{"formula": "2nd TS of Zn-Se scission in ZnSe wet etching (etchant H₃PO₄, water solvent, cluster model Zn(OH)(H₂O)₂-SeH)", "case": "3 further explicit waters, etchant at 1 mol/L, a path on which the metal first binds the new group; at this point: Zn-Se breaks", "xc": "ωB97M-V/SMD//B3LYP-D4", "Wiberg bond index (WBI) for the Zn-Se bond to the departing group": 0.04, "intrinsic atomic orbital (IAO) charge on the Zn center [e]": 1.56, "IAO partial charge of the leaving selenium atom [e]": -0.80}
{"formula": "a-In-Ga-O (cation ratio In:Ga = 1:2)", "case": "O atom (bonded to 3 Ga; 2.70 Å from the defect) at interstitial H (charge -1; as a hydroxyl; nearest metals Ga at 2.4 Å, In at 2.8 Å, Ga at 2.9 Å, Ga at 3.1 Å and Ga at 3.4 Å)", "xc": "LAK on r2SCAN geometries", "remark": "such values missed their lab check; a learned potential made the glass; metals trap two of the electrons, and in HSE06 such forms are almost never as stable as charge +1", "electric quadrupole coupling constant C_Q of the O-17 nucleus [MHz]": 5.03}
{"formula": "2H-molybdenum ditelluride", "case": "Ni interstitial defect (Niᵢ)", "xc": "r2SCAN+rVV10 with HSE06 band edges", "remark": "a lower state may be missing; a further charge may be stable", "upper limit of the stable charge-state range [e]": 1, "lowest stable charge state [e]": 0.00}
{"formula": "bare Ru(0001) surface", "case": "band of the symmetric C-H stretch of CH2 bonded to C and three Ru (one mode per cell) at the reacting site after the step ZnEt2 → ZnEt* + Et*, 1.0 nm² surface cell", "xc": "rev-vdW-DF2", "remark": "the product may have lower forms", "mean bond distance of the stretching bonds [angstrom]": 1.164}